Simulation summary

Q: What does transition-state theory on r²SCAN+rVV10 give for the reaction O-H* + MoCl5 → O-MoCl4* + HCl on amorphous SiO₂ surface bearing 4.1 OH groups per nm² (10 Pa gas pressure, 1.45 nm² cell) (remark: not checked against measurements; one patch of a glass that a learned potential made; the slab has a lower form)?
A: The Arrhenius activation energy of desorption of the gaseous product (250 °C) is 0.25 eV, the log10 of the prefactor of desorption of the gaseous product in s⁻¹ (250 °C) is 14.5 and the log10 of the rate constant of desorption of the gaseous product in s⁻¹ (250 °C) is 12.1.

Q: What does transition-state theory on rev-vdW-DF2//r²SCAN+rVV10 give for the reaction OH* + MeSH → SMe* + H2O (MeSH = methanethiol) on amorphous HfO₂ surface bearing 6.7 OH groups per nm² (10 Pa gas pressure, 1.19 nm² cell) (remark: not checked against measurements; one patch of a glass that a learned potential made; the product isn't quite the equation's; with estimated vibrations)?
A: The Arrhenius activation energy of desorption of the gaseous product (250 °C) is 0.42 eV and the log10 of the rate constant of desorption of the gaseous product in s⁻¹ (250 °C) is 12.9.

Q: What does transition-state theory on HSE06-D3(BJ)//r²SCAN+rVV10 give for the reaction O-H* + MoOCl4 → O-MoOCl3* + HCl on amorphous Al₂O₃ surface bearing 7.2 OH groups per nm² (10 Pa gas pressure, 1.11 nm² cell) (remark: not checked against measurements; one patch of a glass that a learned potential made; other bonds change too; the slab has a lower form)?
A: The Arrhenius activation energy of desorption of the gaseous product (250 °C) is 0.45 eV and the log10 of the rate constant of desorption of the gaseous product in s⁻¹ (250 °C) is 10.1.

Task: estimate the transition-state theory on r²SCAN+rVV10 result for the reaction [C4H10O3Si]H* + HfCl4 → [C4H10O3Si]HfCl3* + HCl at a full inhibitor layer of butyltrihydroxysilane (bound by Si(nBu)(OH)3 + NH2* → SiC4H11O3* + NH3; 3.4 per nm²), less one molecule per cell, on amorphous Si₃N₄ with 4.3 NH₂ and 4.3 NH per 100 Å² of surface (10 Pa gas pressure, 1.16 nm² cell) (remark: not checked against measurements; its edge-sharing tetrahedra may be unusually reactive; one patch of a glass that a learned potential made; the reference layer relaxed to a lower form; the slab has a lower form; with estimated vibrations).
Answer: Arrhenius activation energy of desorption of the gaseous product (250 °C) 0.32 eV, log10 of the prefactor of desorption of the gaseous product in s⁻¹ (250 °C) 15.8 and log10 of the rate constant of desorption of the gaseous product in s⁻¹ (250 °C) 12.7